Calculated properties

compound  space group  system  method  remark  result
Pt₃GeBi₅  P31m  (10-10) face, 17.1 Å film  DFT (PBEsol)  doubtful  density of states within about 0.2 eV of the Fermi level 0.518 states/eV per atom
K2AlF6  -  (10-10) film, about 10 Å thick (on the ordered crystal's own axes), with Na for the outermost K  HSE06 hybrid DFT  -  density of states within about 0.2 eV of the Fermi level 0.421 states/eV per atom
ZrNbCGe  P-3m1  (11-20) face, 6.5 Å film  HSE06 hybrid DFT  -  density of states within about 0.2 eV of the Fermi level 0.422 states/eV per atom
Y6In2C  Fm-3m  (111) surface, 11.2 Å film  optB88-vdW  -  density of states within about 0.2 eV of the Fermi level 0.757 states/eV per atom
TaPd2  I4/mmm  (001) surface, 12.5 Å film  DFT (PBEsol)  -  density of states within about 0.2 eV of the Fermi level 0.696 states/eV per atom
α′-Ag3In  Pm-3m  (111) surface, 9.6 Å film  BEEF-vdW  doubtful: the k-mesh, or the interpolation on it, may be too coarse  density of states within about 0.2 eV of the Fermi level 0.423 states/eV per atom
TaPd₆Cu₅  -  (010) slab, about 12 Å thick ({110} on the underlying tetragonal axes), with Ag for the outermost Cu  HSE06 hybrid DFT  -  density of states within about 0.2 eV of the Fermi level 0.242 states/eV per atom
LaNi2SnP  P4/nmm  (100) surface, 4.3 Å film  HSEsol  doubtful  density of states within about 0.2 eV of the Fermi level 0.550 states/eV per atom
Sr₄Mg₅La  P4/mmm  (110) face, 5.7 Å film  r2SCAN meta-GGA  -  density of states within about 0.2 eV of the Fermi level 0.938 states/eV per atom
MgCo₄Ga₃  R-3m  (11-20) face, 10.1 Å film  DFT (PBEsol)  -  density of states within about 0.2 eV of the Fermi level 0.899 states/eV per atom
Ti₂GaN  R3m  (11-20) face, 4.4 Å film  HISS  -  density of states within about 0.2 eV of the Fermi level 0.232 states/eV per atom
rutile CrO2  P42/mnm  (100) surface, 11.0 Å film  vdW-DF-cx  -  density of states within about 0.2 eV of the Fermi level 0.341 states/eV per atom; spin polarisation near the Fermi level 99.81 %; largest spin moment on one atom 2.149 μB